First-principles data

formula; symmetry; system; theory; volume per atom [A^3/atom]
Mg2CoZn2Cu; C2/m; -; HSE06 hybrid DFT; 14.8
WSTe; R3m; pressurized to 1.5 GPa; r²SCAN+D3(BJ); 20.8
Li2KCsS2; P4mm; -; MACE-MPA-0 (machine-learned potential); 24.6
Sn3Ti2S7Se3; P3m1; +1.5% uniaxial deformation along [11-20]; PET-OMAD-S+D3(BJ) (machine-learned potential); 20.4